First-principles data

| Formula | Case | Method | Remark | Result |
|---|---|---|---|---|
| CH3N adsorbate on the silicon-terminated (111) face of CoSi2 already covered by 13.5 additional silicon atoms per square nanometer | cell cross-section 1.12 nm^2 | rev-vdW-DF2 | the surface itself rearranges | nearest surface Si distance from adsorbate N 1.91 angstrom; C–H bond length in the adsorbate 1.10 angstrom; C–N bond length in the adsorbate 1.49 angstrom |
| CH3CH(CH3)N adsorbed on Ni/Si-terminated NiSi(111) | - | rev-vdW-DF2 | - | nearest surface Si distance from adsorbate N 1.77 angstrom; d_max(C-C) within the adsorbate 1.53 angstrom; C–N bond length in the adsorbate 1.48 angstrom |